Computed values

crystal	symmetry	case	theory	remark	result
Fe3Pt2Pd3	P-4m2	point defect Zn_Pt (next to 4 Fe and 8 Pd), 25% Zn-doped	vdW-DF-cx	-	density of states within about 0.4 eV of the Fermi energy 0.859 states/eV per atom; spin polarization near the Fermi level -55.11 %; net μ_spin per cell 20.26 μB; largest atomic spin magnetic moment 2.944 μB
HgGeS	-	(11-20) film, about 9 Å thick	DFT (PBEsol)	-	cell parameter a 5.904 Å; unit cell dimension b 7.261 Å; average nearest-neighbour interatomic distance 2.485 Å; vertical distance between the top and bottom atoms 7.297 Å
Be2Hf	P6/mmm	point defect As_Be, 1 out of 24	PET-MAD-S 1.6 (machine-learned potential)	-	substitution energy E_sub -2.3 eV
PoSe	P4/mmm	-	r2SCAN+SOC	-	density of states within about 0.4 eV of the Fermi energy 0.610 states/eV per atom
Ni3Au2Zn3	P-4m2	-	SCAN	doubtful: it includes the strain energy of another functional's geometry	heat of formation -0.2 eV atom⁻¹
Fe3Co2Pd	P4/mmm	(110)-oriented surface, t_film = 3.8 Å	HSE06 hybrid DFT	-	vacuum work function 4.9 eV
WMo3P6Sb2	Cm	-	HSE06 hybrid DFT	-	theoretical energy gap 0.0 eV
V2NiPt3Si6	Fmm2	-	DFT (PBEsol)	-	mean atomic volume 15 Å^3/atom
Pu4Sb3P	Pm-3m	-	HSE12s	-	theoretical energy gap 0.0 eV
Ta2PtAl3	R-3m	point defect Va_Pt^×, calculated in a cell of 24 atoms	rev-vdW-DF2	-	density of states within about 0.4 eV of the Fermi energy 0.524 states/eV per atom
Mg2Pd3As2	C2/m	(010) surface, 9.2 Å film	DFT-LDA	-	vacuum work function 4.7 eV
HgAl4Sb4Te	Cm	-	N12	-	mean atomic volume 30 Å^3/atom